Simulation summary

A C monovacancy in 3C-SiC (total magnetic moment 1 μB for q = +1 and 0 μB for q = 0) was studied in HISS (remark: a lower electronic state was found; such barriers missed their lab check, and real ones can be far lower), where its classical e⁻ capture barrier (CCD curve crossing, q_initial = +1) equals 0.01 eV, its Marcus barrier height for electron trapping at the defect with charge +1 equals 0.01 eV, its classical hole trapping barrier from configuration-coordinate potential energy curves, defect charge 0 before capture equals 0.78 eV and its non-radiative hole-capture barrier by Marcus theory, starting from charge state 0 equals 0.67 eV.
A Sb substitutional on Ga in monoclinic Ga₂O₃ (at the Ga site with 6 O neighbors (average distance 2.00 Å), spin moment 1 μB in the +1 charge state and 0 μB in the 0 charge state) was studied in r²SCAN (remark: one charge is never the lowest (negative U); from an extrapolated curve; such barriers missed their lab check, and real ones can be far lower), where its classical e⁻ capture barrier (CCD curve crossing, q_initial = +1) equals 0.04 eV and its Marcus barrier height for electron trapping at the defect with charge +1 equals 0.05 eV.